Simulation summary

Calculations on NH$_{3}$-mediated hydrolytic cleavage of the silicon–hydrogen bond of Si(SiH$_{3}$)F$_{2}$-H (a molecular model of silicon) in water (3 additional explicit water molecules, 1 M etchant, associative mechanism) with LC-ωPBE-D3(BJ)/SMD//B3LYP-D4 (remark: this method missed its lab check) yield a ΔG of the reactant complex vs. separated reactants (25 °C) of 25.6 kJ/mol, a ΔG(separated reactants → TS1) for Si-O formation with 2 H transfers at 25 °C of 21.8 kJ/mol, a G(adduct intermediate) − G(separated reactants) at 25 °C of -24.5 kJ/mol, a free energy of the Si–H cleavage/H-transfer transition state TS2 at 25 °C relative to the reactants at infinite separation of 40.7 kJ/mol and a free energy of the product complex with respect to the isolated reactants at 25 °C of -96.9 kJ/mol. With r2SCAN, we obtain for polar orthorhombic (Pca21) HfO2 with Gd on 6.25% of the cation sites and compensating vacancies on 1.56% of the O sites (clamped to the polar phase's (001) plane at -1% biaxial strain, in its own lowest orientation, one quasi-random Hf30Gd2O63 cell) (remark: not checked against measurements) an energy above the polar Pca2_1 film of 0.0 meV per formula unit. Calculations on the reaction HCHO* → HCO* + H* on Rh(111) precovered with 6.0 Cl per nm² (1.01 nm² cell) with rev-vdW-DF2 (remark: this method missed its lab check on clean surfaces' barriers) yield a forward activation barrier from the adsorbed reactant of 0.17 eV, an E$_{a}$ of the reverse step, with the products adsorbed apart as the reference of 0.71 eV and a change in transition-state energy from the clean surface, with both energies relative to the gas of 0.54 eV. With PBE0-D3(BJ)/SMD//B3LYP-D4, we obtain for the aqueous-phase reaction between NH$_{3}$ and Hf(OH)$_{3}$(OHf(OH)$_{3}$) producing Hf(OH)$_{3}$(NH$_{2}$) and Hf(OH)$_{4}$ (undissociated solutes at 1 mol L⁻¹ in pure water, no explicit solvent molecules) (remark: checked against only a few measurements) a Gibbs free energy change for the reaction at 25 °C of 75.1 kJ/mol. Calculations on the ligand transfer F* + AlH(CH3)2 → H* + AlF(CH3)2, which hands H to a top Al atom (originally bonded to 5 F) on amorphous AlF3 (1.39 nm² cell) with rev-vdW-DF2//r2SCAN+rVV10 (remark: not checked against measurements; one site of one small amorphous model) yield an energy of the deepest well located, relative to the separated reactants of -2.07 eV and a ΔE$_{reaction}$, most strongly bound state found to noninteracting products of 1.85 eV. With r2SCAN ΔSCF, we obtain for the B$_{Mg}$–Al$_{Mg}$ pair in periclase (magnesium oxide) (charge +2, atom: Al with 6 O at 1.92 to 2.05 Å, part of the defect) (remark: such values missed their lab check, which had only other elements) an Al 2p XPS chemical shift vs. Al on the Mg site (q = +1) of 0.06 eV, an initial-state contribution to the Al 2p core-level shift relative to substitutional Al on the Mg site in charge state +1 of 0.04 eV and a core-hole screening contribution to the Al 2p binding-energy shift with respect to substitutional Al_Mg with charge +1 of 0.02 eV. With TASK, we obtain for O interstitial near the amorphous HfO$_{2}$/amorphous Al$_{2}$O$_{3}$ interface (depth of 5.1 Å in amorphous Al$_{2}$O$_{3}$ from interface 2, 2 O neighbor(s) in charge state +2, 3 Al neighbor(s) in charge state -2) (remark: one site in one model; one charge is only metastable; the glass itself may hold the carrier; the defect moves or rebonds away from this site; its depth differs with its charge; the same calculation in HSE06 missed its lab check) a thermodynamic charge-state transition energy (+2/0) measured from the valence band top of amorphous HfO$_{2}$ of 0.07 eV and a thermodynamic charge-state transition energy (+1/0) measured from the valence band top of amorphous HfO$_{2}$ of -0.26 eV. Calculations on the reaction Co(acac)3* → Co(CH3C(O)CHC(CH2)O)(acac)2* + H* on Si-terminated CoSi2(111) precovered with 5.4 Cl per nm² (1.49 nm² cell, acac: acetylacetonate) with harmonic transition-state theory on RPBE//rev-vdW-DF2 (remark: any barrier to entering the layer is left out; may be too fast, as any rise to the separated fragments isn't counted) yield a log10(s$_{r}$) at 300 °C, with s$_{r}$ the reactive sticking coefficient without blocking by the layer of -35.1. With LDA, we obtain for Al-doped polar orthorhombic HfO$_{2}$ (Pca2₁) with Al on 12.5% of cation sites and charge-compensating vacancies on 3.12% of O sites (Hf$_{28}$Al$_{4}$O$_{62}$ SQS supercell, one configuration, matched to the polar phase's (111) plane at -2% biaxial strain, own lowest-energy orientation) (remark: not checked against measurements; a more distorted form of the stress-free polar phase is lower) an energy above the polar Pca2_1 film of 0.0 meV per formula unit. Calculations on W$_{i}$ in wurtzite gallium nitride in P6$_{3}$mc, #186 (charge +1, spin 1/2, about Cs symmetry, nucleus: Ga with 4 N at 1.93 to 1.96 Å, 4.01 Å from the atom with the most spin, mean of 2 alike) with PBEsol on HSE06 geometries yield a net spin within the atom's Voronoi cell of 0.003 electrons. Calculations on c-SrTiO$_{3}$:Ta (Pm-3m) with Ta_Ti on 6.25% of Ti sites, 1.0×10²¹ cm⁻³ (regularly spaced neutral dopants, constrained to the pristine r2SCAN cell, no SO coupling) with HSE06 on r2SCAN geometries (remark: not checked against measurements; forms that distort the whole host were lower) yield a doped-to-undoped band velocity ratio at the Fermi surface, corrected for supercell band folding of 1.03, a fraction of spectral weight remaining in the unfolded band at the Fermi surface (FS) of 99 %, a relative Ta weight in the band's Fermi-surface states of 3.1 % and a projected weight of the undoped band on the atom to be replaced, at the Fermi surface of 6.1 %. Calculations on the Be$_{B}$–Be$_{B}$ pair in hexagonal boron nitride (at the measured lattice, charge +1, spin 3/2, about C1 symmetry, nucleus: B with 3 N at 1.42 to 1.45 Å, 3.12 Å from the atom with the most spin) with PBEsol on HSE06 geometries yield a ¹¹B isotropic HFCC of -5.15 MHz, a ¹¹B anisotropic hyperfine constant b (A∥ = a + 2b) of -0.90 MHz, a ¹¹B quadrupolar coupling constant C$_{Q}$ of 3.52 MHz and a net spin within the atom's Voronoi cell of 0.001 electrons. Calculations on S$_{O}$ in baddeleyite (zirconia) (charge -1, spin 1/2, on the O site with 3 Zr at a mean 2.09 Å, about C1 symmetry, nucleus: O with 4 Zr at 2.15 to 2.28 Å, 2.15 Å from the atom with the most spin) with HSE06 yield a ¹⁷O HFC principal value A$_{ii}$ (lowest in magnitude) of 6.22 MHz, a principal component of A(¹⁷O) with the second-largest magnitude of 8.95 MHz, a principal component of A(¹⁷O) with the largest absolute value of -10.0 MHz and an A$_{iso}$^core(¹⁷O) of 2.50 MHz. With HISS, we obtain for an O vacancy with added 2 H near the interface of amorphous Al2O3 on SnO(001) (z = 1.1 Å into amorphous Al$_{2}$O$_{3}$, with z = 0 at interface 1) (remark: one site in one model; not checked against measurements) a ΔE(passivation) with H$_{2}$ molecules as the source or sink of atoms, for ε$_{F}$ at midgap in SnO (negative values exothermic) of -1.09 eV. With r2SCAN, we obtain for a Zn atom (bonded to 5 O at 1.99 to 2.14 Å) in amorphous GaZnO_x (Ga/Zn = 1/5) (undefected host, quenched structure no. 5) (remark: such values missed their lab check; a learned potential made the glass) a nuclear quadrupole coupling constant C_Q of ⁶⁷Zn of 19.0 MHz and an asymmetry η$_{Q}$ of the quadrupole coupling tensor of 0.21. Calculations on SiBr$_{2}$CH$_{3}$(ads) → SiBrCH$_{3}$(ads) + Br(ads) on C54-TiSi$_{2}$(131) (Si/Ti termination, a < b < c) with rev-vdW-DF2 yield a d$_{TS}$(Si-Br), breaking bond of 2.89 angstrom, a modulus of the imaginary harmonic frequency of the transition structure on a rigid slab of 72 cm⁻¹, a net Bader charge of the adsorbate at the transition state of -0.82 e and a ZPE correction to the forward barrier of -0.01 eV. Calculations on W$_{Ga}$ in cubic gallium arsenide (charge 0, 1 unpaired e⁻, defect conc. 1E20/cm³, temp. 300 K, BTE-RTA) with HSE06 (partly with r2SCAN force constants) + T-matrix and Boltzmann transport (remark: the same calculation in r2SCAN missed its lab check; leaves out scattering by the defect's spin or reorientation; from a small supercell, whose images affect the defect strongly; the force constants are rough) yield a phonon frequency at 50% cumulative lattice thermal conductivity of 1.5 THz and a mean free path below which phonons carry 50% of the heat of 170 nm. With binary-encounter-Bethe (BEB) theory on G0W0 levels//ωB97X-D3(BJ), we obtain for gaseous Al(CH2tBu)Cl2 (name: dichloro(neopentyl)aluminium) (remark: not checked against measurements) an electron-impact ionization rate constant (Maxwellian EEDF, T$_{e}$ = 2 eV) of 3.9e-16 m³/s, an electron-impact ionization rate constant (Maxwellian EEDF, T$_{e}$ = 3 eV) of 3.9e-15 m³/s, an electron-impact ionization rate constant (Maxwellian EEDF, T$_{e}$ = 5 eV) of 2.9e-14 m³/s and an electron-impact ionization rate constant (Maxwellian EEDF, T$_{e}$ = 10 eV) of 1.6e-13 m³/s. With LAK with a full core hole on r2SCAN geometries, we obtain for an O atom (of a hydroxyl; neighbours Zn at 1.96 Å (which has 4 O), Zn at 2.00 Å (5 O), In at 2.29 Å (6 O); H at 1.020 Å; 1.02 Å from the defect) at interstitial H (charge +1; as a hydroxyl; nearest metals Zn at 2.4 Å, Zn at 2.4 Å, Zn at 2.5 Å, In at 2.7 Å and Zn at 2.8 Å) in In-Ga-Zn oxide (amorphous, 1:1:2 metal atomic ratio) (remark: such values missed their lab check; a learned potential made the glass; includes a lasting rearrangement of the glass) an O K-edge onset energy relative to that of the same atom in the defect-free cell of 1.57 eV and a shift in the center of gravity of the O K-edge absorption relative to the same atom without the defect of 1.13 eV. Calculations on a surface Si atom (bonded to 4 Ni and Si, and to N of the adsorbate; 0.2 Å above the adsorbate-free surface's top heavy atom) beside intact adsorbed Ta(NMe2)5 on bare NiSi(010), in the setting Pnma, whose b is the shortest axis (coverage 0.44 per nm²) with PBEsol ΔSCF on r2SCAN+rVV10 geometries (remark: its lab check passed, but had no case like this; the thin slab distorts; the surface is metastable, as it has a lower form; at best metastable, as a reacted form is lower) yield a Si 2p3/2 BE (vs. E$_{F}$, one-point calibration to experiment) of 100.11 eV and a Si 2p3/2 CLS relative to the substrate component of 0.34 eV. Calculations on the Si$_{Hf}$–Si$_{Hf}$ pair in zircon-type hafnium silicate (charge +2, spin 1, about C1 symmetry, nucleus: O with 1 Si at 1.59 Å and 1 Hf at 2.08 Å, 3.07 Å from the atom with the most spin) with PBEsol on HSE06 geometries yield a ¹⁷O hyperfine coupling (A$_{xx}$ + A$_{yy}$ + A$_{zz}$)/3 of -13.7 MHz, a uniaxial hyperfine constant b of the oxygen-17 nucleus (A∥ = a + 2b) of 0.83 MHz, a ¹⁷O nuclear quadrupole coupling e²Qq/h of -2.66 MHz and a net spin within the atom's Voronoi cell of 0.082 electrons. With binary-encounter-Bethe (BEB) theory on G0W0 levels//ωB97X-D3(BJ), we obtain for gaseous BCl(OH)2 (name: chlorodihydroxyborane) (remark: not checked against measurements) a total ionization cross section at an incident electron energy of 200 eV of 7.00 Å², a total ionization cross section at an incident electron energy of 500 eV of 4.24 Å² and a total ionization cross section at an incident electron energy of 1000 eV of 2.61 Å². With rev-vdW-DF2, we obtain for an ordered monolayer of the alcohol C10H5F17O (R-OH → RO* + ½ H2, R = 1H,1H,2H,2H-perfluorodecyl) on clean Ag(111) (2.32 × 10¹⁴ molecules/cm², 1 per cell) (remark: this kind of calculation missed its lab check; such changes were mostly too negative) a change in work function after coating (Δφ) of -0.08 eV. Calculations on C$_{i}$ in hexagonal hafnium diboride in P6/mmm, #191 (preferred site, C with 2 B nearest neighbors, CH$_{4}$ as C source and H$_{2}$ as by-product) with r2SCAN (remark: not checked against measurements) yield an energy of solution ΔE$_{sol}$ (ZPE not included) of 6.63 eV and an E$_{sol}$ (with ZPE) of 6.12 eV.